First-principles data

formula	space group	functional	cell volume per atom [Å³ per atom]
AlMg6Pd2	P-3m1, trigonal	PET-MAD-S 1.6 (machine-learned potential)	17.9